MgHf3N4 [Pm-3m] / DFT-r2SCAN / Hf 5d electron count per atom (filled states) 2.3 / centre of gravity of the occupied Hf 5d states with respect to the Fermi energy -4.96 eV / N 2p electron count per atom (filled states) 4.3 / centre of gravity of the occupied N 2p states with respect to the Fermi energy -5.29 eV
Cs3NaAu2As2 [Pm] / r2SCAN+rVV10 / As 4p electron count per atom (filled states) 4.4 / normalized first moment of the occupied As 4p projected density of states about the VBM -1.57 eV
Ho5PdSb2 [Pnma] / r2SCAN+rVV10 / Sb 5p electron count per atom (filled states) 3.8 / centre of gravity of the occupied Sb 5p states with respect to the Fermi energy -3.25 eV
C13H15AlN2 [P-1] / r2SCAN+rVV10 / C 2p electron count per atom (filled states) 2.9 / normalized first moment of the occupied C 2p projected density of states about the VBM -5.01 eV
Tl2InCrCl6 [R-3] / r2SCAN+U+rVV10 / Cr 3d electron count per atom (filled states) 4.5 / normalized first moment of the occupied Cr 3d projected density of states about the VBM -2.94 eV / Cl 3p electron count per atom (filled states) 5.4 / normalized first moment of the occupied Cl 3p projected density of states about the VBM -2.92 eV
Rb2Pd3Se4 [Fddd] / r2SCAN+rVV10 / Rb 4p electron count per atom (filled states) 6.0 / normalized first moment of the occupied Rb 4p projected density of states about the VBM -11.30 eV / Pd 4d electron count per atom (filled states) 9.0 / normalized first moment of the occupied Pd 4d projected density of states about the VBM -2.57 eV / Se 4p electron count per atom (filled states) 4.6 / normalized first moment of the occupied Se 4p projected density of states about the VBM -2.86 eV
Rb3Sr2USe6 [C2/m] / r2SCAN+rVV10 / Rb 4p electron count per atom (filled states) 6.0 / normalized first moment of the occupied Rb 4p projected density of states about the VBM -10.35 eV / U 6d electron count per atom (filled states) 2.6 / U 5f electron count per atom (filled states) 2.8 / normalized first moment of the occupied U 5f projected density of states about the VBM -0.53 eV / Se 4p electron count per atom (filled states) 5.0
Mg2WRh5B2 [P4/mbm] / DFT-r2SCAN / W 5d electron count per atom (filled states) 4.8 / centre of gravity of the occupied W 5d states with respect to the Fermi energy -3.29 eV / Rh 4d electron count per atom (filled states) 8.3 / centre of gravity of the occupied Rh 4d states with respect to the Fermi energy -3.41 eV / B 2p electron count per atom (filled states) 2.5 / centre of gravity of the occupied B 2p states with respect to the Fermi energy -4.93 eV
Rb2MgPaSe4 [P2/m] / r2SCAN+rVV10 / Rb 4p electron count per atom (filled states) 6.0 / normalized first moment of the occupied Rb 4p projected density of states about the VBM -12.04 eV / Pa 6d electron count per atom (filled states) 2.4 / Pa 5f electron count per atom (filled states) 1.8 / normalized first moment of the occupied Pa 5f projected density of states about the VBM -1.02 eV / Se 4p electron count per atom (filled states) 4.9
Zr5Ti5Sn6 [Amm2] / DFT-r2SCAN / Sn 5p electron count per atom (filled states) 3.1 / centre of gravity of the occupied Sn 5p states with respect to the Fermi energy -2.89 eV
PbVOF5 [Pbcm] / DFT-r2SCAN / O 2p electron count per atom (filled states) 4.4 / normalized first moment of the occupied O 2p projected density of states about the VBM -2.22 eV / F 2p electron count per atom (filled states) 5.5 / normalized first moment of the occupied F 2p projected density of states about the VBM -3.03 eV
Co5Pt4 [I4/mmm] / DFT-r2SCAN / Co 3d electron count per atom (filled states) 7.6 / centre of gravity of the occupied Co 3d states with respect to the Fermi energy -2.89 eV / Pt 5d electron count per atom (filled states) 9.0 / centre of gravity of the occupied Pt 5d states with respect to the Fermi energy -3.69 eV
La2PdSn [Amm2] / DFT-r2SCAN / La 5d electron count per atom (filled states) 2.0 / centre of gravity of the occupied La 5d states with respect to the Fermi energy -1.75 eV / La 4f electron count per atom (filled states) 0.1 / centre of gravity of the occupied La 4f states with respect to the Fermi energy -1.35 eV / Pd 4d electron count per atom (filled states) 9.3 / centre of gravity of the occupied Pd 4d states with respect to the Fermi energy -3.01 eV
Na3Ce3InS8 [R-3m] / r2SCAN+rVV10 / S 3p electron count per atom (filled states) 4.7 / centre of gravity of the occupied S 3p states with respect to the Fermi energy -2.53 eV
RuIr3Ga4 [Pmmm] / DFT-r2SCAN / Ru 4d electron count per atom (filled states) 7.5 / centre of gravity of the occupied Ru 4d states with respect to the Fermi energy -2.42 eV / Ir 5d electron count per atom (filled states) 8.1 / centre of gravity of the occupied Ir 5d states with respect to the Fermi energy -3.36 eV / Ga 4s electron count per atom (filled states) 1.0 / centre of gravity of the occupied Ga 4s states with respect to the Fermi energy -8.34 eV
Zr6C2NS3 [C2/m] / DFT-r2SCAN / Zr 4d electron count per atom (filled states) 2.8 / centre of gravity of the occupied Zr 4d states with respect to the Fermi energy -3.63 eV / C 2p electron count per atom (filled states) 3.3 / centre of gravity of the occupied C 2p states with respect to the Fermi energy -3.85 eV / N 2p electron count per atom (filled states) 4.1 / centre of gravity of the occupied N 2p states with respect to the Fermi energy -5.26 eV
RhAuBi6 [R-3] / r2SCAN+rVV10 / Bi 6p electron count per atom (filled states) 3.1 / centre of gravity of the occupied Bi 6p states with respect to the Fermi energy -2.83 eV
NbVIr2Ge2 [Pm] / DFT-r2SCAN / Nb 4d electron count per atom (filled states) 4.1 / normalized first moment of the occupied Nb 4d projected density of states about the VBM -2.55 eV / V 3d electron count per atom (filled states) 3.8 / normalized first moment of the occupied V 3d projected density of states about the VBM -1.70 eV / Ir 5d electron count per atom (filled states) 7.9 / normalized first moment of the occupied Ir 5d projected density of states about the VBM -3.37 eV
Ga2Sn [P6_3/mmc] / DFT-r2SCAN / Sn 5p electron count per atom (filled states) 2.0 / centre of gravity of the occupied Sn 5p states with respect to the Fermi energy -3.38 eV
Sr6N2Te3 [I4/mmm] / r2SCAN+rVV10 / N 2p electron count per atom (filled states) 4.9 / normalized first moment of the occupied N 2p projected density of states about the VBM -0.69 eV / Te 5s electron count per atom (filled states) 1.8 / normalized first moment of the occupied Te 5s projected density of states about the VBM -11.12 eV / Te 5p electron count per atom (filled states) 5.3 / normalized first moment of the occupied Te 5p projected density of states about the VBM -2.76 eV
C13H13O5PW [P-1] / r2SCAN+rVV10 / P 3p electron count per atom (filled states) 2.7 / normalized first moment of the occupied P 3p projected density of states about the VBM -2.92 eV / O 2p electron count per atom (filled states) 4.4 / normalized first moment of the occupied O 2p projected density of states about the VBM -6.31 eV
Au3Cd [Pm-3m] / DFT-r2SCAN / Au 5d electron count per atom (filled states) 9.8 / centre of gravity of the occupied Au 5d states with respect to the Fermi energy -4.60 eV / Cd 4d electron count per atom (filled states) 10 / centre of gravity of the occupied Cd 4d states with respect to the Fermi energy -9.50 eV
SrCoNiAs2 [I-4m2] / DFT-r2SCAN / As 4p electron count per atom (filled states) 4.1 / centre of gravity of the occupied As 4p states with respect to the Fermi energy -3.90 eV
NiSO4·H2O [C2/c] / r2SCAN+U / O 2p electron count per atom (filled states) 5.0 / normalized first moment of the occupied O 2p projected density of states about the VBM -3.64 eV